Simulation summary

According to MACE-MPA-0 (machine-learned potential), tetragonal europium(II) titanate [I4/mcm] (-1.2% isotropic strain within the (001) plane) has a strain energy per atom of 3.327 meV per atom and an average in-plane normal stress (+ tensile, − compressive) of -3.708 GPa.
At the PBEsol level, orthorhombic AlGa<sub>2</sub>N<sub>3</sub> [Imm2] (+1.5% (001) biaxial strain, out-of-plane dimension fixed) shows a strain energy per atom of 6.422 meV per atom and an average in-plane normal stress (+ tensile, − compressive) of 6.021 GPa.
At the PET-OMat-S+D3(BJ) (machine-learned potential) level, orthorhombic TaVO<sub>5</sub> [Pnma] (-2.4% isotropic strain within the (001) plane) shows a strain energy per atom of 9.425 meV per atom and an average in-plane normal stress (+ tensile, − compressive) of -3.735 GPa.
According to MACE-MPA-0 (machine-learned potential), TaNbO5 [Pmm2] (+2.4% shear strain between [100] and [010]) has a strain energy per atom of 0.629 meV per atom and a stress in shear of 0.573 GPa.
According to PET-MAD-S 1.6 (machine-learned potential), hexagonal tin monocarbide [P6<sub>3</sub>mc] (uniaxially strained by -2.4% along [1-100]) has a strain energy per atom of 6.580 meV per atom and a longitudinal stress in uniaxial tension (+) or compression (−) of -5.441 GPa.
At the MEAM (force field) level, orthorhombic Pt<sub>3</sub>Fe [Cmmm] (+1.5% isotropic strain within the (001) plane) shows a strain energy per atom of 6.442 meV per atom and an average in-plane normal stress (+ tensile, − compressive) of 4.785 GPa.
At the CHGNet 0.3.0 (machine-learned potential) level, monoclinic Ni<sub>4</sub>B<sub>3</sub> (-1% isotropic strain within the (100) plane) shows a strain energy per atom of 0.708 meV per atom and an average in-plane normal stress (+ tensile, − compressive) of -0.955 GPa.
According to PBE, periclase (magnesium monoxide) (+1.5% isotropic strain within the (111) plane) has a strain energy per atom of 4.847 meV per atom and an average in-plane normal stress (+ tensile, − compressive) of 5.281 GPa.
At the MACE-MPA-0 (machine-learned potential) level, orthorhombic Fe<sub>14</sub>CoNi [Cmmm] (-1.5% (001) biaxial strain, out-of-plane dimension fixed) shows a strain energy per atom of 8.040 meV per atom and an average in-plane normal stress (+ tensile, − compressive) of -7.396 GPa.
According to PBEsol, monoclinic Bi<sub>4</sub>PO<sub>4</sub>I [C2/m] (-0.75% isotropic strain within the (001) plane) has a strain energy per atom of 1.098 meV per atom and an average in-plane normal stress (+ tensile, − compressive) of -1.058 GPa.
At the PBEsol level, orthorhombic KLaRu<sub>2</sub>O<sub>6</sub> [Amm2] (+1.2% isotropic strain within the (001) plane) shows a strain energy per atom of 3.711 meV per atom and an average in-plane normal stress (+ tensile, − compressive) of 4.127 GPa.
According to PBE, trigonal In<sub>2</sub>YAlN<sub>4</sub> [P3m1] (+2.25% isotropic strain within the (0001) plane) has a strain energy per atom of 9.293 meV per atom and an average in-plane normal stress (+ tensile, − compressive) of 4.371 GPa.